Computed values

SnHfSi2O8 [#71] was studied in r2SCAN meta-GGA (remark: doubtful: it includes the strain energy of another functional's geometry), where its ΔE_mix vs. Cmmm SnSiO4 and Cmmm HfSiO4 equals 6.653 meV atom⁻¹.